Simulation summary

| Formula | Symmetry | Case | Method | Remark | Result |
|---|---|---|---|---|---|
| InP | - | point defect In$_{\mathrm{P}}$, net charge +1, spin state S = 3/2, defect symmetry ~Td | PBEsol on HSE06 geometries | - | total indium spin population 1.83 electrons; total phosphorus spin population 1.17 electrons |
| bixbyite In$_2$O$_3$ | Ia$\bar{3}$, #206 | Mg$_{\mathrm{In}}$-Zn$_{\mathrm{In}}$ associate, -1 charge state, spin-1/2, at In sites with 6 and 6 O neighbors at average distances of 2.18 and 2.19 Å respectively, near-C1 symmetry | r2SCAN on HSE06 geometries | this charge is never the stable one | total indium spin population -0.02 electrons; total magnesium spin population -0.01 electrons; total oxygen spin population 1.02 electrons; total zinc spin population 0.01 electrons |